Calculations on AgCu2Sb (F-43m) (at 6 GPa) with PBEsol yield a lowest ω_opt(Γ) (< 0 if imaginary) of 85.43 1/cm. With AM05, we obtain for hcp Cd (P63/mmc) ((0001) biaxial strain, ε = -4.5%) a lowest ω_opt(Γ) (< 0 if imaginary) of 41.06 1/cm.